DFT results

[r²SCAN] Cr2C [Pbcn]: cell volume per atom = 10.6 Å³ per atom
[HSEsol] VWO4 [P2/c]: cell volume per atom = 10.8 Å³ per atom
[r²SCAN] Cd6TeO6F6 [R-3]: cell volume per atom = 13.3 Å³ per atom
[HSE06] Ga4HfSn2GeO14 [P1]: cell volume per atom = 10.8 Å³ per atom
[r²SCAN] BiAs [Pnma]: cell volume per atom = 29.7 Å³ per atom
[r²SCAN] CaNbN2 [R-3m]: cell volume per atom = 12.1 Å³ per atom
[r²SCAN+rVV10] Hf2Te3 [R-3]: cell volume per atom = 27.6 Å³ per atom
[r²SCAN] Be2GeO4 [I-4]: cell volume per atom = 9.1 Å³ per atom
[r²SCAN] Mn2AsTe [P-6m2]: cell volume per atom = 20.9 Å³ per atom
[r²SCAN] Ta3Mo4Re2Fe [P4/mmm]: cell volume per atom = 15.7 Å³ per atom
[r²SCAN] Ag3Zn2Ga [P-3m1]: cell volume per atom = 15.9 Å³ per atom
[r²SCAN+U] Ni9O10 [P-1]: cell volume per atom = 9.4 Å³ per atom